Simulation summary

7.6×10²⁰ cm⁻³ Bi-doped SiC (polytype 3C, F-43m, C-site dopant fraction 1.56%), neutral dopants on a regular lattice, r2SCAN cell of the dopant-free crystal, SOC off / DFT (r2SCAN) (remark: not checked against measurements; the valence band edge is ill-defined) / theoretical mean energy of the Bi p level in the gap (above the valence band edge): 0.27 eV / theoretical bottom of the Bi p level in the gap (above the valence band edge): -0.24 eV / theoretical top of the Bi p level in the gap (above the valence band edge): 0.55 eV / fractional occupation of the Bi p impurity level within the gap: 100 % / share on Bi of the Bi p level in the gap: 27 %